Computed values

* Si(100)-(2×1), with one OH and one H on each dimer, and every OH on the same side of the row, O atom (in C3H6O2; bonded to C, and to Si of the surface) of reacted EtCOOH (inserted into a surface Si-Si bond), coverage 0.85 per nm²: PBEsol ΔSCF on r²SCAN+rVV10 geometries (remark: not checked against measurements; other products may be lower) core-level O 1s binding-energy shift (relative to O bonded to C in gaseous EtCOOH) -1.72 eV
* bare W(110) versus amorphous Si3N4 with 4.3 NH2 and 4.3 NH per nm², initial uptake of MoCl5 after the inhibitor benzenethiol (100 Pa; a layer with a one-molecule gap in each cell wherever it stays), gas-phase precursor at a pressure of 10 Pa: transition-state theory on optB88-vdW//r²SCAN+rVV10 (no better than guessing on published processes) (remark: r2SCAN+rVV10 missed its lab check on sticking probabilities; first steps on ideal surfaces, not a film's selectivity; one patch of a glass that a learned potential made; the slab has a lower form; this approach missed its lab check on selectivity; uptake on Si3N4 may be too high; uptake on W(110) is rough) log10 of the uptake rate ratio of W(110) to Si3N4 at 250 °C 0.0, log10 of the uptake rate ratio of W(110) to Si3N4 at 400 °C 0.2, log10 of the uptake rate ratio of W(110) to Si3N4 at 550 °C 0.9
* surface reaction CCO_ads → C2_ads + O_ads on single-crystal Ru(10-11): r²SCAN+rVV10//rev-vdW-DF2 (remark: not checked against measurements) energy of reaction with all species adsorbed separately -0.36 eV
* a-In–Ga–Zn–O with cation ratio In:Ga:Zn = 3:1:2, O atom (bonded to 3 In and 1 Zn at 1.98 to 2.23 Å), pristine, quenched model 3: HSE06 on r²SCAN geometries (remark: such values missed their lab check; a learned potential made the glass) ¹⁷O C_Q -1.88 MHz
* otherwise clean GaAs(110) surface, reaction AsH2* → AsH* + H* (decomposition of an adsorbed fragment; the group's H moves to a surface As atom that is three or more bonds from its site, and its As atom bonds to a surface As atom that is three or more bonds from its site) at two bonded surface atoms (Ga-AsH2 and As-H), surface cell area 1.35 nm²: HSE06-D3(BJ)//r²SCAN+rVV10 (remark: r2SCAN+rVV10 missed its lab check on barriers; a lower path may exist) activation barrier 1.71 eV, barrier for the reverse reaction 0.07 eV
* sapphire (alumina), vacancy–F defect pair (V_Al–F_O), charge -1, spin 1/2, about C1 symmetry, nucleus: O with 3 Al at 1.76 to 1.84 Å, 3.13 Å from the atom with the most spin: HSE06 hybrid DFT p contribution to the site's PAW-sphere spin magnetisation 0.019 electrons
* bare m-HfO2(001) in a rearranged geometry after 1:2 exchange of oxygen for fluorine at 5.7 O sites/nm², surface unit cell of 1.05 nm²: r²SCAN+rVV10 number of cleaved back bonds in the supercell 0.0
* a-In–Ga–Zn–O with cation ratio In:Ga:Zn = 2:1:1, Zn atom (bonded to 4 O; 3.92 Å from the defect) at interstitial H (charge -1; as a hydroxyl; nearest metals Ga at 2.3 Å, Zn at 2.5 Å, In at 2.7 Å, In at 2.8 Å and Zn at 2.8 Å): HSE06 on r²SCAN geometries (remark: such values missed their lab check; a learned potential made the glass; it may ionize in a larger cell; metals trap two of the electrons, and in HSE06 such forms are almost never as stable as charge +1; includes a lasting rearrangement of the glass) zinc-67 quadrupolar coupling C_Q -12.8 MHz
* adlayer of tmeda on Co/Si-terminated CoSi(100), 1.17 nm² cell, tmeda: tetramethylethylenediamine: rev-vdW-DF2 (remark: not checked against measurements) average adsorption energy per adsorbate at a coverage of 0.9 nm⁻² (negative if bound) -2.02 eV, average adsorption energy per adsorbate at a coverage of 1.7 nm⁻² (negative if bound) -1.62 eV, average adsorption energy per adsorbate at a coverage of 2.6 nm⁻² (negative if bound) -1.18 eV
* tetragonal Hf0.75Zr0.25O2 in P42/nmc with non-compensating O vacancies at 4.69% of the O sites, zero stress, one Hf24Zr8O61 special quasirandom structure (SQS): r²SCAN+rVV10 mean atomic charge of Hf from Bader analysis 2.71 e, mean atomic charge of Zr from Bader analysis 2.33 e, mean atomic charge of O from Bader analysis -1.37 e
* pre-reaction complex of the gas-phase protolysis TaCl5 + (CH3)2NNH2 → Ta(CH3N(CH3)NH)Cl4 + HCl, singlet state: r²SCAN-D4//ωB97X-D3(BJ) (remark: not checked against measurements) enthalpy relative to the separated reactants at 298 K -108.8 kJ/mol
* gas-phase reaction PH2 → PH + H: a collision-limit estimate on ωB97M-V//PBE0-D3(BJ) (remark: not checked against measurements) upper-bound log10 k(p→∞) at 200 °C, with k in s⁻¹ -20.2, upper-bound log10 k(p→∞) at 300 °C, with k in s⁻¹ -13.9, upper-bound log10 k(p→∞) at 400 °C, with k in s⁻¹ -9.5
* the gas-phase dissociative electron attachment e⁻ + ZnMe(NSi2H6) → Zn(NSi2H6)⁻ + CH3: CCSD(T)//ωB97X-D3(BJ) (remark: not checked against measurements) thermochemical reaction threshold ΔE(0 K) 1.23 eV
* amorphous-phase Ga2O3, O atom (bonded to 3 Ga; 3.12 Å from the defect) at an O vacancy (charge +2; the missing O was bonded to 3 Ga; nearest metals Ga at 2.4 Å, Ga at 2.4 Å, Ga at 3.0 Å, Ga at 3.2 Å and Ga at 3.5 Å): r2SCAN meta-GGA (remark: such values missed their lab check; a learned potential made the glass; includes a lasting rearrangement of the glass) ¹⁷O C_Q 3.63 MHz, asymmetry ηQ of the quadrupole coupling tensor 0.58
* H at the Σ13 (431) symmetric tilt grain boundary about [-111] in bcc Mo, A = 1.01 nm² per solute: r2SCAN meta-GGA (remark: only its sign was checked against measurements) free-surface minus interface segregation energy per solute atom (Rice-Wang, negative = embrittling), with the solute at its as-cleaved surface site -0.65 eV, W_sep(segregated) − W_sep(clean), as-cleaved solute position -0.10 J m⁻²
* a-In–Ga–Zn–O with cation ratio In:Ga:Zn = 3:2:1, O atom (bonded to 4 In; 3.25 Å from the defect) at an O vacancy holding one H (charge -1; as H on metal; the missing O was bonded to 2 In, 1 Ga and 1 Zn; nearest metals Ga at 2.1 Å, In at 2.1 Å, Zn at 2.4 Å, In at 2.5 Å and In at 3.6 Å): r2SCAN meta-GGA (remark: such values missed their lab check; a learned potential made the glass; metals trap two of the electrons, and in HSE06 such forms are almost never as stable as charge +1; includes a lasting rearrangement of the glass) ¹⁷O C_Q 2.36 MHz, asymmetry ηQ of the quadrupole coupling tensor 0.80
* wurtzite cadmium sulfide in P63mc, Fe interstitial: HSE06 hybrid DFT (remark: a lower state may be missing; this method missed its lab check on levels) emission linewidth at 300 K for hole capture by the +1 charge state 0.45 eV
* methylated amorphous SiO2 (a model of SiOCH), with 2.8 Si-CH3 and 1.4 OH per nm², reaction OH* + nPrCOOH → C4H7O2* + H2O (nPrCOOH = butanoic acid), 1.45 nm² cell: HSE06-D3(BJ)//r²SCAN+rVV10 (remark: not checked against measurements; one patch of a glass that a learned potential made; the slab may have a lower form) ΔEr for forming the adsorbed products from the non-interacting reactants -0.48 eV, energy of the separated products relative to the separated reactants -0.08 eV, by-product desorption energy 0.40 eV
* amorphous In-Ga-Zn oxide (In:Ga:Zn = 1:3:2), In atom (neighbours O at 2.03, 2.03, 2.04 and 2.09 Å; nearest metal Zn at 2.91 Å; 4.6 Å from the defect) at an O vacancy (charge +1; the missing O was bonded to 2 Ga and 1 Zn; nearest metals Ga at 1.9 Å, Ga at 1.9 Å, Zn at 2.8 Å, Ga at 3.2 Å and Ga at 3.3 Å): LAK on r²SCAN geometries (remark: not checked against measurements; a learned potential made the glass; the isotropic part lacks core polarization; this form is never the stable one in HSE06) isotropic hyperfine interaction with the indium-115 nucleus 38.0 MHz, ¹¹⁵In A-tensor principal value (smallest by absolute value) 33.4 MHz, ¹¹⁵In hyperfine coupling tensor principal component (intermediate in magnitude) 33.6 MHz, largest-magnitude eigenvalue of the In-115 hyperfine matrix 47.1 MHz
* amorphous InGaZnO4 of low density (5.24 g/cm³), Zn atom (neighbours O at 1.89 and 1.95 Å; nearest metal Ga at 3.13 Å; 1.92 Å from the defect) with the most spin in its sphere at an O vacancy (charge +1; the missing O was bonded to 2 In and 1 Zn; nearest metals Zn at 1.9 Å, In at 2.3 Å, In at 2.5 Å, Ga at 3.1 Å and Ga at 3.8 Å): HSE06 on r²SCAN geometries (remark: not checked against measurements; a learned potential made the glass; the isotropic part lacks core polarization; this form is never the stable one in HSE06) A_iso(⁶⁷Zn) 554 MHz, ⁶⁷Zn hyperfine tensor eigenvalue closest to zero 544 MHz, intermediate-magnitude principal value of the ⁶⁷Zn hyperfine tensor 545 MHz, largest-magnitude ⁶⁷Zn A-tensor principal component 572 MHz
* the L12 Al3Sc(111) / 11.5 N atoms per nm² / L12 Al3Sc(111) junction, listed from the bottom up, close-packed rows parallel, the two leads aligned: r2SCAN meta-GGA (remark: this method missed its lab check; an idealized interface; the parted faces rebuild) W_sep,min 2.34 J m⁻²
* ligand dissociation step *Al(CH3CH(CH2)CH3)3 → *Al(CH3CH(CH2)CH3)2 + *CH3CH(CH2)CH3 over the Al–Ni-terminated NiAl (110) facet: r²SCAN+rVV10//rev-vdW-DF2 (remark: the same calculation in rev-vdW-DF2 missed its lab check) intrinsic activation energy of the surface step, from the adsorbed reactant 0.05 eV, Ea,app (from the gas-phase reactant) -1.33 eV
* gaseous TaO(OMe)2⁻, singlet, anion of: dimethoxooxotantalum: ωB97X-D3(BJ) Ta Hirshfeld charge 0.17 e, Hirshfeld charge of the lone O atom attached to the central Ta atom -0.53 e, net charge of each methoxo ligand from Hirshfeld analysis -0.32 e
* wurtzite-structure AlN with 16.7% of its cation sites occupied by Sc, (0001)-oriented film at +2% biaxial strain, single Al40Sc8N48 special quasirandom structure: HSE06 on r²SCAN+rVV10 geometries (remark: this method missed its lab check) calculated electronic band gap (counting any defect levels) 4.8 eV
* O₂Si≡Si• centre near the SiO2/Si(110) interface, 1.4 Å into the amorphous SiO2 from interface 1, total charge 0, reaction: Si• + HF → Si-F + H: HSE06 + transition-state theory with a kT/h prefactor (remark: one path at one site in one model; the released atom ends up bonded, not free; more than one step, with one saddle converged; not checked against measurements) log10 kf (kf in s⁻¹, ZPE-corrected) at 125 °C 10.4, log10 kf (kf in s⁻¹, ZPE-corrected) at 400 °C 11.6, base-10 logarithm of the reverse rate constant (s⁻¹) including zero-point energy at 125 °C -5.6, base-10 logarithm of the reverse rate constant (s⁻¹) including zero-point energy at 400 °C 2.2
* the gas-phase dissociation IrF3Cl → IrF2Cl + F: ωB97M-V//ωB97X-D3(BJ) (remark: not checked against measurements) bond dissociation energy at 0 K 3.37 eV
* AlH + O⁺ + 2e⁻ channel in the electron ionization of gas-phase Al(O)H: B2GP-PLYP-D3(BJ)//ωB97X-D3(BJ) (remark: not checked against measurements) thermochemical reaction threshold ΔE(0 K) 18.91 eV
* gas-phase dissociative electron attachment e⁻ + ZnEt2(OH2) → ZnEt(OH2) + C2H5⁻: ωB97M-V//ωB97X-D3(BJ) (remark: not checked against measurements) thermochemical reaction threshold ΔE(0 K) 3.17 eV
* gas-phase reaction NbF5(OH2) → NbF5 + H2O: PBE0-D3(BJ) Nb-L bond length in the reactant (L = leaving ligand, bound through O) 2.292 Å, total Mayer-Wiberg bond order to the leaving ligand 0.27, relaxed force constant of the bond that breaks 83 N/m, total Bader charge of the departing ligand in the reactant complex 0.08 e, De (frozen fragment geometries) 106 kJ/mol
* gas-phase ion-pair formation e⁻ + ZrCl3(OtBu) → ZrCl3⁻ + OtBu⁺ (rearranged) + e⁻: PBE0-D3(BJ)//ωB97X-D3(BJ) (remark: not checked against measurements; a ground state's spin is unsure) thermochemical reaction threshold ΔE(0 K) 9.64 eV
* ZnEt2 adsorbed on bare Cu(100), coverage 0.99 per nm², intact: rev-vdW-DF2 shortest Zn_ads–Cu_surf bond distance 2.50 Å
* rutile TiO2 with 2 Al for Ti and 1 O vacancy in 8 formula units, lowest arrangement found, (100) film at -2% biaxial strain, space group P1, the ideal rutile cell's axes: DFT (PBEsol) (remark: the same calculation in r2SCAN+rVV10 missed its lab check; r2SCAN+rVV10 missed a lab check of how strain shifts anatase's soft mode; undoped rutile TiO2 comes out much too soft) soft-mode frequency ωs in the a direction 260 cm⁻¹, frequency of the soft mode polarized along b 260 cm⁻¹, frequency of the soft mode polarized along c 128 cm⁻¹, soft-mode fraction of the ionic dielectric constant along a 0.18, soft-mode share of the b-axis lattice permittivity 0.13, fraction of the c-axis ionic permittivity due to the soft mode 0.12